First-principles data

Within GGA-PBEsol, Pd3Pt3Y2 (Pmmm) (+2% biaxial strain parallel to (001)) is found to have a density of states within about 0.2 eV of the Fermi level of 0.730 states/eV per atom, an energy relative to the unstrained cell of 7.219 meV/atom and a mean in-plane stress, positive in tension of 3.494 GPa.